Simulation summary

Compound  Space group  Case  Method  Remark  Result
monoclinic hafnium(IV) oxide  P2_1/c, No. 14  point defect Mg_Hf, defect charge -1, electron spin 1/2, point symmetry ~C1  HSE06  this charge is never the stable one  total hafnium spin population -0.03 electrons; total magnesium spin population 0.00 electrons; total oxygen spin population 1.03 electrons
hafnium zirconate  Pc, No. 7  point defect V_O, polar orthorhombic phase, alternating Hf/Zr (001) layers, charge state +1, S = 1/2, O site coordinated by 1 Hf and 2 Zr (average distance 2.11 Å), approximately C1 symmetry  HSE06  -  total hafnium spin population 0.20 electrons; total oxygen spin population 0.36 electrons; total zirconium spin population 0.44 electrons
HfSiO4  I41/amd  P on Si's site, charge 0, spin 1/2, about C2 symmetry  r2SCAN on HSE06 geometries  this charge is never the stable one  total hafnium spin population 0.05 electrons; total oxygen spin population 0.46 electrons; total phosphorus spin population 0.48 electrons; total silicon spin population 0.01 electrons